First-principles data

PBE+D3(BJ) predicts that Hf<sub>3</sub>ZrTe<sub>5</sub>Se<sub>3</sub> [Cm, No. 8] has a density of states within about 0.4 eV of the Fermi level of 0.245 states/eV per atom.

optB88-vdW predicts that In substituting for Si (next to 1 Ge, 4 Si and 5 W) in W3GeSi5 [Fmm2] (6.67% In) (remark: doubtful) has a density of states within about 0.4 eV of the Fermi level of 0.189 states/eV per atom.

AM05 gives an Al dopant on a Ni site (AlNi) (site 6 of 6) in Pt<sub>2</sub>Ni<sub>6</sub>GeSi<sub>7</sub> [Pm, No. 6] (x_Al = 16.7%) a density of states within about 0.4 eV of the Fermi level of 0.333 states/eV per atom.

DFT-PBE predicts that ReTe2 [Pa-3] (remark: doubtful) has a density of states within about 0.4 eV of the Fermi level of 1.028 states/eV per atom.

DFT-r2SCAN gives Ag<sub>5</sub>CuGe<sub>2</sub> [Pmm2, No. 25] a density of states within about 0.4 eV of the Fermi level of 0.256 states/eV per atom.

r²SCAN+D3(BJ) predicts that a neutral Ir vacancy (VIr) in LaIrSi<sub>3</sub> [I4mm, No. 107] (45-atom simulation cell) has a density of states within about 0.4 eV of the Fermi level of 0.305 states/eV per atom.

DFT-PBE gives an O dopant on a N site (ON) (site 1 of 8) in Ta<sub>3</sub>Nb<sub>5</sub>N<sub>8</sub> [P3m1, No. 156] (x_O = 12.5%) a density of states within about 0.4 eV of the Fermi level of 0.200 states/eV per atom.

vdW-DF2 gives an O dopant on a N site (ON) (next to 6 Ti) in Zr<sub>2</sub>Ti<sub>3</sub>N<sub>5</sub> [R-3m, No. 166] (x_O = 20%) a density of states within about 0.4 eV of the Fermi level of 0.462 states/eV per atom.

DFT (LDA) predicts that Cu substituting for Ni in YNi2Si2 [I4/mmm] (25% Cu) has a density of states within about 0.4 eV of the Fermi level of 0.485 states/eV per atom.

DFT-PBEsol predicts that neutral Al on the Co site (AlCo) (site 2 of 3) in RuCo<sub>5</sub>Al<sub>6</sub> [P4/mmm, No. 123] (24-atom simulation cell) has a density of states within about 0.4 eV of the Fermi level of 0.476 states/eV per atom, a spin polarisation near the Fermi level of 2.98 %, a net spin moment of the cell of 0.462 μB and a largest spin moment on one atom of 0.093 μB.

DFT-PBEsol predicts that a neutral Sr vacancy in SrCuSb [P63/mmc] (24-atom cell) has a density of states within about 0.4 eV of the Fermi level of 0.334 states/eV per atom.

DFT-r2SCAN predicts that a neutral Mg vacancy (VMg) (9-fold site) in YAgMg [P31m, No. 157] (27-atom simulation cell) has a density of states within about 0.4 eV of the Fermi level of 0.841 states/eV per atom.